DFT results

- Sn₄AuNi₂ (R3̄m), under biaxial strain of +1.2% in the (112̄0) plane: r²SCAN DOS within ~0.2 eV of E_F 0.365 states/eV per atom, strain energy E_s 2.990 meV per atom, mean in-plane stress σ_∥ (positive = tensile) 1.960 GPa
- RuTiHf₂ (P4/mmm), under biaxial strain of +1.5% in the (001) plane: TPSS DOS within ~0.2 eV of E_F 1.360 states/eV per atom, average band velocity magnitude at E_F 2.881 10⁵ m/s, mean in-plane stress σ_∥ (positive = tensile) 3.339 GPa
- Ga₃CoSc₃Ge₂ (P6̄2m), ε_[11̄00] = -0.75%, uniaxial: MS-B86bl DOS within ~0.2 eV of E_F 0.290 states/eV per atom
- Al₂Ru₃Mn (P4/mmm): SCAN (remark: not the ground state) DOS within ~0.2 eV of E_F 0.457 states/eV per atom, spin polarization P close to the Fermi level 19.28 %, highest spin magnetic moment among all atomic sites 2.913 Bohr magnetons